compound & system & method & shortest center-to-ligand B-C distance [Å] & largest B–C separation between centre and ligand [Å] & internuclear separation R(B–N) [Å] & narrowest C–B–C angle [degrees] & θ$_{max}$(C–B–C) [degrees] & smallest angle subtended at boron by its carbon and nitrogen neighbours [degrees] \\
\hline
gaseous BMe2(dmp)⁺ & doublet, cation of: (3-dimethylaminopropyl)dimethylborane & ωB97X-D3(BJ) & 1.574 & 2.206 & 1.605 & 100 & 121 & 93 \\